orthorhombic ordered Hf0.75Zr0.25N [Pmmm]
functional: PBEsol
bulk resistivity at room temperature: 12.2 uOhm cm

Ni2PdSe4 [Cmmm]
functional: LDA
calculated band gap: 0.00 eV

Mg2AuZn3 [R-3m]
functional: BLYP
enthalpy of formation: -0.30 eV atom⁻¹

trigonal Ta2MoSe4Te2 [P3m1], uniaxial strain ∥ [11-20]: -3.6%
functional: LDA
DOS within ~0.2 eV of EF: 0.616 states/eV per atom